According to r2SCAN+rVV10, In2SnTe [I-42d] (at 300 K) has a phonon thermal conductivity of 4.0 W m⁻¹ K⁻¹, a κ_lat without phonon-isotope scattering of 4.0 W m⁻¹ K⁻¹, a κL at 100 nm grain size of 2.0 W m⁻¹ K⁻¹, a lattice heat diffusivity of 3.5 mm²/s, a heat capacity at constant volume (Cv) of 1.12 MJ/(m³ K) and a heat-capacity-weighted anharmonic linewidth-to-frequency ratio in percent of 2.0.
According to r2SCAN meta-GGA, magnesium germanium nitride (MgGeN2) [Cm] (temp. 600 K) has a lattice thermal conductivity along the a axis of 25 W m⁻¹ K⁻¹, a lattice thermal conductivity along the b axis of 36 W m⁻¹ K⁻¹ and a c-axis lattice thermal conductivity of 22 W m⁻¹ K⁻¹.
At the r2SCAN+rVV10 level, cadmium(II) sulfide (CdS) [R3m] (temp. 300 K) shows a phonon thermal conductivity of 9.5 W m⁻¹ K⁻¹, a κ_lat without phonon-isotope scattering of 9.9 W m⁻¹ K⁻¹, a κL at 100 nm grain size of 4.9 W m⁻¹ K⁻¹, a lattice heat diffusivity of 6.2 mm²/s, a heat capacity at constant volume (Cv) of 1.53 MJ/(m³ K) and a heat-capacity-weighted anharmonic linewidth-to-frequency ratio in percent of 0.90. Experimentally, CdS (P63mc) has a thermal conductivity of 0.2 W/(cm K) (300 K).
At the r2SCAN+rVV10 level, Se2S [C2] (temp. 300 K) shows a lattice thermal conductivity along the a axis of 0.92 W m⁻¹ K⁻¹, a lattice thermal conductivity along the b axis of 0.70 W m⁻¹ K⁻¹ and a c-axis lattice thermal conductivity of 3.8 W m⁻¹ K⁻¹.
At the r2SCAN meta-GGA level, orthorhombic yttrium trifluoride (temp. 300 K) shows a lattice thermal conductivity along the a axis of 5.0 W m⁻¹ K⁻¹, a lattice thermal conductivity along the b axis of 5.0 W m⁻¹ K⁻¹ and a c-axis lattice thermal conductivity of 3.2 W m⁻¹ K⁻¹.
At the r2SCAN meta-GGA level, MoFeSi [F-43m] (temp. 300 K) shows a phonon thermal conductivity of 39 W m⁻¹ K⁻¹, a κ_lat without phonon-isotope scattering of 44 W m⁻¹ K⁻¹, a κL at 100 nm grain size of 21 W m⁻¹ K⁻¹, a lattice heat diffusivity of 15 mm²/s, a heat capacity at constant volume (Cv) of 2.55 MJ/(m³ K) and a heat-capacity-weighted anharmonic linewidth-to-frequency ratio in percent of 0.35.
According to r2SCAN meta-GGA, Gd3CdAlS7 [P63] (temp. 300 K) has a lattice thermal conductivity along the a axis of 1.2 W m⁻¹ K⁻¹, a lattice thermal conductivity along the b axis of 1.2 W m⁻¹ K⁻¹ and a c-axis lattice thermal conductivity of 1.8 W m⁻¹ K⁻¹.
According to r2SCAN+U, SrMgVF6 [P-31c] (at 600 K) has a phonon thermal conductivity of 2.1 W m⁻¹ K⁻¹, a κ_lat without phonon-isotope scattering of 2.1 W m⁻¹ K⁻¹, a κL at 100 nm grain size of 1.9 W m⁻¹ K⁻¹, a lattice heat diffusivity of 0.77 mm²/s, a heat capacity at constant volume (Cv) of 2.79 MJ/(m³ K) and a heat-capacity-weighted anharmonic linewidth-to-frequency ratio in percent of 5.8.
At the r2SCAN+rVV10 level, YAlSe3 [Cmc21] (temp. 300 K) shows a phonon thermal conductivity of 3.9 W m⁻¹ K⁻¹, a κ_lat without phonon-isotope scattering of 3.9 W m⁻¹ K⁻¹, a κL at 100 nm grain size of 2.4 W m⁻¹ K⁻¹, a lattice heat diffusivity of 2.8 mm²/s, a heat capacity at constant volume (Cv) of 1.41 MJ/(m³ K) and a heat-capacity-weighted anharmonic linewidth-to-frequency ratio in percent of 1.5.
According to r2SCAN meta-GGA, HoAsS [Pnma] (temp. 600 K) (remark: metallic, and in good metals electrons carry most of the heat; the lattice part leaves out scattering by electrons, so may be too high) has a phonon thermal conductivity of 4.1 W m⁻¹ K⁻¹, a κ_lat without phonon-isotope scattering of 4.1 W m⁻¹ K⁻¹, a κL at 100 nm grain size of 3.4 W m⁻¹ K⁻¹, a lattice heat diffusivity of 2.0 mm²/s, a heat capacity at constant volume (Cv) of 2.00 MJ/(m³ K) and a heat-capacity-weighted anharmonic linewidth-to-frequency ratio in percent of 1.7.
According to r2SCAN meta-GGA, Sr2MnN3 [Cmce] (at 600 K) has a lattice thermal conductivity along the a axis of 2.4 W m⁻¹ K⁻¹, a lattice thermal conductivity along the b axis of 1.7 W m⁻¹ K⁻¹ and a c-axis lattice thermal conductivity of 2.0 W m⁻¹ K⁻¹.
At the r2SCAN+rVV10 level, Mn2HfSe6 [C2/m] (temp. 600 K) shows a phonon thermal conductivity of 3.2 W m⁻¹ K⁻¹, a κ_lat without phonon-isotope scattering of 3.2 W m⁻¹ K⁻¹, a κL at 100 nm grain size of 2.3 W m⁻¹ K⁻¹, a lattice heat diffusivity of 1.8 mm²/s, a heat capacity at constant volume (Cv) of 1.81 MJ/(m³ K) and a heat-capacity-weighted anharmonic linewidth-to-frequency ratio in percent of 2.4.
At the r2SCAN+rVV10 level, Cu2CdSnTeSe3 [Cm] (temp. 300 K) shows a phonon thermal conductivity of 4.1 W m⁻¹ K⁻¹, a κ_lat without phonon-isotope scattering of 4.1 W m⁻¹ K⁻¹, a κL at 100 nm grain size of 2.0 W m⁻¹ K⁻¹, a lattice heat diffusivity of 2.6 mm²/s, a heat capacity at constant volume (Cv) of 1.56 MJ/(m³ K) and a heat-capacity-weighted anharmonic linewidth-to-frequency ratio in percent of 3.7.
According to r2SCAN meta-GGA, Li2CuSb [F-43m] (temp. 300 K) has a phonon thermal conductivity of 3.9 W m⁻¹ K⁻¹, a κ_lat without phonon-isotope scattering of 3.9 W m⁻¹ K⁻¹, a κL at 100 nm grain size of 3.3 W m⁻¹ K⁻¹, a lattice heat diffusivity of 1.6 mm²/s, a heat capacity at constant volume (Cv) of 2.40 MJ/(m³ K) and a heat-capacity-weighted anharmonic linewidth-to-frequency ratio in percent of 3.1.
According to r2SCAN meta-GGA, Pr3Sb5O12 [I-43m] (at 300 K) has a phonon thermal conductivity of 1.6 W m⁻¹ K⁻¹, a κ_lat without phonon-isotope scattering of 1.6 W m⁻¹ K⁻¹, a κL at 100 nm grain size of 1.2 W m⁻¹ K⁻¹, a lattice heat diffusivity of 0.79 mm²/s, a heat capacity at constant volume (Cv) of 1.98 MJ/(m³ K) and a heat-capacity-weighted anharmonic linewidth-to-frequency ratio in percent of 5.2.
According to r2SCAN meta-GGA, Sr4GaRuO8 [Cmmm] (at 300 K) has a lattice thermal conductivity along the a axis of 4.8 W m⁻¹ K⁻¹, a lattice thermal conductivity along the b axis of 4.3 W m⁻¹ K⁻¹ and a c-axis lattice thermal conductivity of 4.8 W m⁻¹ K⁻¹.